At the HSE06 level, RbInSe (space group Cmcm) shows a calculated VBM–CBM gap of 0.33 eV.